Task: estimate the r2SCAN result for Sc₄BiSb₂Se (P2/m).
Answer: bulk modulus K 71 GPa

Task: estimate the r2SCAN result for Sc₆Mg₂CO (Fm3̄m).
Answer: bulk modulus K 88 GPa

Q: What does r2SCAN+rVV10 give for Y₆WBi₂ (P6̄2m)?
A: The bulk modulus K is 61 GPa.

Q: What does r2SCAN give for Ta₂NbSb (P4₂/mmc)?
A: The bulk modulus K is 193 GPa.

Task: estimate the r2SCAN+U result for NiFe₂(PO₄)₂ (P2₁).
Answer: bulk modulus K 102 GPa

Task: estimate the r2SCAN+rVV10 result for RbYMgTe₃ (Cmcm).
Answer: bulk modulus K 22 GPa

Task: estimate the r2SCAN result for Sc3AuZn2 (P4/mmm).
Answer: bulk modulus K 91 GPa

Q: What does r2SCAN give for Zr4TiSiSb2 (I4/mcm)?
A: The bulk modulus K is 127 GPa.